Li2PbHfF8 (space group I-4), gap: HSE06, wavelength: 589, thickness: 500 / r2SCAN with spin-orbit coupling, by independent particles and with the shift to HSE06's gap, at 589 nm / refractive index at 589 nm including spin-orbit coupling (for photon energies below the direct gap): 1.634 / SOC-included birefringence at 589 nm (if the photon energy is less than the direct gap): 0.013